Computed values

We ran EV93 on HgI3 (space group C2) and found that its calculated minimum direct energy gap is 2.089 eV.
We ran PBEsol on K4NaLi3S2Se2 (space group No. 42) and found that its electron effective mass m* is 0.29 m_e.
We ran r2SCAN on LaTaGe (space group No. 129) (at the lattice parameters of LaZrGe) and found that its intrinsic resistivity at 300 K is 68 micro-ohm cm.
We ran r2SCAN on KCdSbCl6 (space group No. 149) (biaxially strained by -3% in the (0001) plane) and found that its low-frequency dielectric constant is 11.
We ran PBEsol on Cd4HgS4Se (space group R3m) and found that its elastic stiffness coefficient c13 is 42.14 GPa, its elastic stiffness coefficient c33 is 92.54 GPa, its elastic stiffness coefficient c44 is 14.29 GPa, its Poisson's ratio (Voigt–Reuss–Hill average) is 0.370, its longitudinal sound velocity vl (polycrystalline) is 3.817 km s⁻¹ and its shear sound speed (polycrystalline) is 1.733 km s⁻¹.
We ran HSE06 on BaMnGa2Ge (space group No. 123) (biaxially strained by +2.4% in the (100) plane) (remark: without LO-TO splitting) and found that its ω_max(Γ) is 325 cm-1.
When Al3AsSb2 (space group P-4m2) is calculated with r²SCAN+rVV10 (remark: doubtful: it includes the strain energy of another functional's geometry), the formation enthalpy is -0.3 eV atom⁻¹.
We ran MACE-MPA-0 (machine-learned potential) on K2HOCl (space group No. 11) and found that its bulk modulus K is 19 GPa.
We ran PBEsol on Y2CuAu (space group No. 225) and found that its formation enthalpy is -0.5 eV atom⁻¹.
We ran PBEsol on cubic CsCdCl3 (space group No. 221) (remark: without LO-TO splitting) and found that its ω_max(Γ) is 235 cm-1.
When Ir2BiSbP2 (space group P21) is calculated with PBEsol, the longitudinal sound velocity vl (polycrystalline) is 4.973 km s⁻¹, the shear sound speed (polycrystalline) is 2.869 km s⁻¹ and the elastic Debye temperature θD is 355.6 K.
When PtN2 (space group No. 205) is calculated with r²SCAN+D3(BJ)-ATM, the V/N is 9 A^3/atom.